| crystal | symmetry | case | theory | result |
|---|---|---|---|---|
| rhombohedral BeHgZn2S4 | #160 | -0.75% uniaxial strain along [1-100] | r2SCAN | energy relative to the unstrained cell 0.268 meV/atom; uniaxial stress, positive in tension -0.587 GPa |
| ScAlO3 | P21/m | -1.5% biaxial strain in the (100) plane | r2SCAN | energy relative to the unstrained cell 4.351 meV/atom; mean in-plane stress, positive in tension -3.960 GPa |
| hexagonal gallium(II) sulfide | - | -0.75% uniaxial strain along [0001] | rev-vdW-DF2 | energy relative to the unstrained cell 0.261 meV/atom; uniaxial stress, positive in tension -0.244 GPa |
| triclinic HgGaAlS3Se | #1 | -3% biaxial strain in the (010) plane | LDA | energy relative to the unstrained cell 11.14 meV/atom; mean in-plane stress, positive in tension -2.692 GPa |
| tetragonal BaRh2GaAs | #107 | -0.5% biaxial strain in the (100) plane | SevenNet-0 (machine-learned potential) | energy relative to the unstrained cell 0.250 meV/atom; mean in-plane stress, positive in tension -0.369 GPa |
| monoclinic Ag2ZnSiO4 | #7 | -0.5% uniaxial strain along [001] | PBEsol | energy relative to the unstrained cell 0.045 meV/atom; uniaxial stress, positive in tension -0.225 GPa |
| Sr3Al2As3P | C2 | +2.4% uniaxial strain along [100] | PBEsol | energy relative to the unstrained cell 3.553 meV/atom; uniaxial stress, positive in tension 1.811 GPa |
| trigonal MnNi3Ga2 | #164 | +0.75% biaxial strain in the (0001) plane | SevenNet-0 (machine-learned potential) | energy relative to the unstrained cell 1.169 meV/atom; mean in-plane stress, positive in tension 2.035 GPa |